Crystal, Symmetry, System, Functional, Remark, Result
adsorbate-free (111) surface of CoSi2 with Si/Co/Si as its top three atomic layers, -, "Si atom (in C4H12NSi; bonded to 2 H and N, and to Co of the surface) of reacted SiH3(NEt2) (split into C4H12NSi (on Co and Si) and H (on Co and Si)), coverage = 0.91/nm2", RPBE ΔSCF on r2SCAN+rVV10 geometries, "its lab check passed, but had no case like this; other products may be lower", Fermi-referenced Si 2p3/2 XPS binding energy calibrated to a single measured peak 100.18 eV; binding energy offset of the silicon 2p3/2 photoemission peak from the substrate's own peak 0.68 eV
a-InGaZnO4 at a low density of 5.53 g/cm³, -, "O atom (bonded to 3 In; 3.28 Å from the defect) at interstitial H (charge +1; as a hydroxyl; nearest metals Zn at 2.5 Å, Zn at 2.5 Å, In at 2.8 Å, Zn at 3.4 Å and In at 3.5 Å)", HSE06 on r2SCAN geometries, such values missed their lab check; a learned potential made the glass, C_Q (e²qQ/h) of ¹⁷O 3.90 MHz
Si–Ge bond oxidation in SiH(OH)2-GeH3 (SiGe model cluster) by aqueous HO2⁻, -, multistep oxidation in 1 M etchant with 3 extra explicit solvent waters, ωB97M-V/SMD//B3LYP-D4, this method missed its lab check; ωB97M-V's barriers for Ge and SiGe are far above those from measured etch rates, "gas-phase electronic contribution to ΔG‡ at 25 °C 12.8 kJ mol⁻¹; solvation part of ΔG_act (continuum model, T = 25 °C) 10.4 kJ mol⁻¹; vibrational zero-point term in the activation Gibbs energy at T = 25 °C 1.2 kJ mol⁻¹; thermal enthalpy term ΔH‡_therm of the Gibbs energy of activation at 25 °C -3.0 kJ mol⁻¹; −TΔS contribution to ΔG‡ at 25 °C 8.1 kJ mol⁻¹"
Al, Fm-3m, "free-standing 0.69 nm thick (111) film, 3 atomic layers, with 7.3 Cl atoms/nm² adsorbed in an ordered layer on the top face, 300 K, current along [1-21]", DFT (r2SCAN), not checked against measurements; partly reconstructed from the ideal cut; the adsorbed atoms are so close that they probably repel and overlap, Sharvin conductance per unit width with E_F shifted by -0.2 eV 12.4 G₀/nm; Sharvin conductance per unit width with E_F shifted by -0.1 eV 12.5 G₀/nm; Sharvin conductance per unit width with E_F shifted by +0.1 eV 13.5 G₀/nm; Sharvin conductance per unit width with E_F shifted by +0.2 eV 13.7 G₀/nm
C + Rb system (two neutral atoms in free space), -, "pair energy minus the sum of the isolated-atom energies, lowest state found", scalar-relativistic CCSD(T), not checked against measurements, V(r = 0.9 Å) 73.01 eV; V(r = 1 Å) 45.44 eV; V(r = 1.1 Å) 28.51 eV; V(r = 1.2 Å) 18.18 eV; V(r = 1.3 Å) 11.85 eV; V(r = 1.4 Å) 7.889 eV
clean tungsten (110) surface, -, "tetrakis(dimethylamido)hafnium adsorbed on a full inhibitor layer of N,N-dimethylaniline (bound by PhNMe2 → C8H10N* + ½ H2; 2.0 per nm²), less one molecule per cell,, simulation cell cross-section 1.48 nm²", optB88-vdW//r2SCAN+rVV10, not checked against measurements, "adsorption energy for molecular (undissociated) adsorption, negative if favourable -0.92 eV"
surface reaction SiIN(C(CH3)(NCH3))(CH3)(ads) → SiN(C(CH3)(NCH3))(CH3)(ads) + I(ads) on IrSi(011) with Si termination (lattice parameters b < a < c), -, -, r2SCAN+rVV10//rev-vdW-DF2, the same calculation in rev-vdW-DF2 missed its lab check, "intrinsic activation energy of the surface step, from the adsorbed reactant 0.54 eV"
gaseous Ru(C2Me2)(CO)3⁺, -, "doublet, cation of: (2-butyne)tricarbonylruthenium", ωB97X-D3(BJ), -, ρ_spin per CO ligand (Hirshfeld) 0.00
SiI3N(C(CH3)(NCH3))(CH3) adsorbed on Ru/Si-terminated CsCl-type RuSi(110), -, -, rev-vdW-DF2, "a lower, chelated state may have been missed", "shortest interfacial N–Ru bond, adsorbate N to surface Ru 2.31 angstrom; shortest interfacial I–Ru bond, adsorbate I to surface Ru 2.75 angstrom; r_max(C–N), adsorbate-internal bonds 1.48 angstrom; C–C bond distance in the adsorbate 1.51 angstrom; N-Si bond length of the adsorbed species 1.75 angstrom; r_max(Si–I), adsorbate-internal bonds 2.51 angstrom"
hydrolytic Si–O cleavage facilitated by aqueous H2PO4⁻ in a SiF3-OSi(OH)3 cluster representing SiO2, -, "3 extra explicit H2O, [etchant] = 1 M, associative pathway", ωB97M-V/C-PCM//B3LYP-D4, this method missed its lab check; a lower path may exist, "ΔG‡(25 °C, largest rise from reactants or any earlier minimum) 56.2 kJ mol⁻¹; base-10 logarithm of the per-bond Eyring rate in s⁻¹ at 25 °C and an etchant concentration of 1 mol L⁻¹ 3.0"
"loss of a C atom from CCC* to the Ru(10-11) surface, leaving C2* + C*", -, -, optB88-vdW//rev-vdW-DF2, the same calculation in rev-vdW-DF2 missed its lab check, "intrinsic activation energy of the surface step, from the adsorbed reactant 0.87 eV"
gaseous SiF(OMe)2⁺, -, "singlet, cation of: fluorodimethoxosilicon", ωB97X-D3(BJ), -, interatomic distance d(Si-F) 1.544 angstrom; Si–O distance (center to ligand) 1.545 angstrom; smallest angle subtended at silicon by its fluorine and oxygen neighbours 116 deg; largest F–Si–O bond angle 120 deg; O-Si-O bond angle 124 deg
gaseous MnF3, -, name: manganese trifluoride, CCSD(T)//ωB97X-D3(BJ), not checked against measurements, vertical electron affinity 2.54 eV; adiabatic electron affinity E_ea 3.61 eV; VDE (anion) 5.03 eV
IrF2 adsorbed on Ir(111), -, -, RPBE//rev-vdW-DF2, the same calculation in rev-vdW-DF2 missed its lab check, "ΔE_f (vs. Ir(s), HF(g), H2(g)) 1.45 eV"
interstitial C at the coincidence interface of Al3Sc(111) with Ti(0001), -, "one solute atom per 0.87 nm², matched at 1:4 surface cells, rotated by 0°, Ti strained by -1.6% and -1.6%", DFT (r2SCAN), "not checked against measurements; an idealized interface, with no sites tried inside the Ti", "E_seg at the most stable site, relative to a bulk Al3Sc interstitial site (negative = bound) -1.43 eV"
initially unpassivated rhodium (100) surface with oxygen adsorbed to an areal density of 13.9 atoms/nm², -, 1.15 nm^2 surface supercell, rev-vdW-DF2//r2SCAN+rVV10, "a rebuilt layer, which a real surface needn't reach; r2SCAN+rVV10 missed its lab check on level shifts", "WF 6.67 eV; work-function difference, modified minus unmodified surface 1.29 eV"